DFT results

1. orthorhombic Nb₂WSi₆ in #21: r2SCAN meta-GGA interband contribution to ε_2 at 3 eV 22, interband contribution to ε_2 at 5 eV 21
2. ZrAuSb2 in Amm2: r2SCAN meta-GGA Zr 4d electron count per atom (filled states) 3.2, band center ε_4d − E_F of occupied Zr states -2.42 eV, Au 5d electron count per atom (filled states) 9.6, band center ε_5d − E_F of occupied Au states -5.12 eV, Sb 5s electron count per atom (filled states) 1.7, band center ε_5s − E_F of occupied Sb states -9.53 eV